Calculated properties

[HISS] CdHgZnS3 (P21), (100) surface, 12.0 Å film: VBM depth below vacuum = 6.81 eV
[PET-OMat-S (machine-learned potential)] InMg₃Zn₂Nb₆ (I4mm, no. 107): bulk modulus = 111 GPa